Relaxed structures from a DFT study of the gas-phase ligand exchange NbF5 + BBr3 → NbBrF4 + BBr2F

They can include metastable forms and fragments. Learned potentials proposed many of the starting structures.

A free molecule (1 Br, 4 F and 1 Nb atoms, singlet), relaxed in ωB97X-D3(BJ):
6
pbc="F F F"
Nb -0.026 0.038 0.052
Br 0.861 -1.28 -1.742
F -0.3 -0.845 1.639
F -0.346 1.806 -0.332
F 1.629 0.569 0.727
F -1.818 -0.288 -0.343
